First-principles data

When the vacancy–Ca complex (V_{O}–Ca_{Zr}) in monoclinic ZrO2 (P2_1/c) (charge -1, spin 1/2, on the O site with 3 Zr at a mean 2.09 Å, about C1 symmetry, nucleus: Zr with 6 O at 2.04 to 2.26 Å, with the most spin) is calculated with DD-PBE0 on HSE06 geometries, the integrated spin magnetization in the atom's Voronoi volume is 0.337 electrons. We ran r²SCAN on HSE06 geometries on a native Si interstitial (Si_{i}) in zinc-blende SiC (3C polytype, charge +2, spin 1, about C3v symmetry, nucleus: C with 4 Si at 1.87 to 1.91 Å, 4.74 Å from the atom with the most spin, mean of 6 alike) (remark: the ground state is unsure; the cell is far too small for this state) and found that its integrated spin magnetization in the atom's Voronoi volume is 0.006 electrons. We ran DD-PBE0 on HSE06 geometries on the S–N complex (S_{As}–N_{As}) in GaAs (charge 0, spin 1/2, about Cs symmetry, nucleus: Ga with 4 As at 2.45 to 2.47 Å, 4.36 Å from the atom with the most spin, mean of 2 alike) (remark: this charge is never the stable one; probably depends on the cell's size) and found that its integrated spin magnetization in the atom's Voronoi volume is 0.015 electrons. When the Y–Ta complex (Y_{Hf}–Ta_{Hf}) in HfO2 (Pca2_1) (charge -1, spin 1/2, about C1 symmetry, nucleus: Hf with 7 O at 2.03 to 2.24 Å, 3.39 Å from the atom with the most spin) is calculated with DD-PBE0 on HSE06 geometries (remark: the electron may be partly the host's own), the integrated spin magnetization in the atom's Voronoi volume is 0.007 electrons. We ran r²SCAN on HSE06 geometries on the Ga–C complex (Ga_{Al}–C_{Al}) in sapphire (Al2O3) (charge +2, spin 1/2, about C1 symmetry, nucleus: C with 3 O at 1.28 to 1.30 Å, part of the defect, 2.87 Å from the atom with the most spin) and found that its integrated spin magnetization in the atom's Voronoi volume is 0.000 electrons. When the Ti–Si complex (Ti_{Al}–Si_{Al}) in AlN (charge +1, spin 1/2, about C1 symmetry, nucleus: Ti with 4 N at 1.95 to 2.06 Å, part of the defect and with the most spin) is calculated with DD-PBE0 on HSE06 geometries, the integrated spin magnetization in the atom's Voronoi volume is 0.871 electrons. When the H–Ta complex (H_{i}–Ta_{Hf}) in ordered Hf0.5Zr0.5O2 (Pc) (polar orthorhombic phase, Hf and Zr in alternate (001) planes, charge -1, spin 1/2, about C1 symmetry, nucleus: Zr with 7 O at 2.03 to 2.27 Å, 3.42 Å from the atom with the most spin) is calculated with PBEsol on HSE06 geometries, the integrated spin magnetization in the atom's Voronoi volume is 0.022 electrons. We ran HSE06 hybrid DFT on the vacancy–Si complex (V_{Y}–Si_{Y}) in cubic Y2O3 (Ia-3) (charge -1, spin 1/2, on the Y site with 6 O at a mean 2.28 Å and the Y site with 6 O at a mean 2.28 Å, about C1 symmetry, nucleus: Y with 6 O at 2.24 to 2.35 Å, 5.32 Å from the atom with the most spin) (remark: this charge is never the stable one) and found that its integrated spin magnetization in the atom's Voronoi volume is 0.001 electrons and its atomic p spin population ρ_p (PAW sphere) is 0.001 electrons. When the vacancy–S complex (V_{Ga}–S_{P}) in GaP (charge 0, spin 1, about C3v symmetry, nucleus: P with 4 Ga at 2.36 to 2.37 Å, 3.91 Å from the atom with the most spin, mean of 3 alike) is calculated with HSE06 hybrid DFT, the integrated spin magnetization in the atom's Voronoi volume is 0.030 electrons, the spin-up minus spin-down s occupation in the atom's PAW sphere is 0.001 electrons and the atomic p spin population ρ_p (PAW sphere) is 0.019 electrons. When Ta on Sn's site next to Zn on Sn's site in rutile SnO2 (P42/mnm) (charge +1, spin 1, about C1 symmetry, nucleus: Sn with 6 O at 2.02 to 2.21 Å, 3.69 Å from the atom with the most spin) is calculated with r²SCAN on HSE06 geometries, the integrated spin magnetization in the atom's Voronoi volume is -0.008 electrons. We ran HSE06 hybrid DFT on interstitial Co (Co_{i}) in zinc-blende Si0.5Ge0.5 (F-43m) (an ordered alloy, charge +1, spin 1, about Td symmetry, nucleus: Ge with 4 Si at 2.40 Å, 4.86 Å from the atom with the most spin, mean of 4 alike) and found that its integrated spin magnetization in the atom's Voronoi volume is -0.003 electrons, its spin-up minus spin-down s occupation in the atom's PAW sphere is -0.001 electrons and its atomic p spin population ρ_p (PAW sphere) is -0.002 electrons. When Au on Ti's site in tetragonal SrTiO3 (I4/mcm) (charge 0, spin 1/2, about C1 symmetry, nucleus: Au with 6 O at 1.98 to 2.15 Å, part of the defect and with the most spin) is calculated with DD-PBE0 on HSE06 geometries (remark: this charge is never the stable one; some of the distortion may be the host's own), the integrated spin magnetization in the atom's Voronoi volume is 0.419 electrons.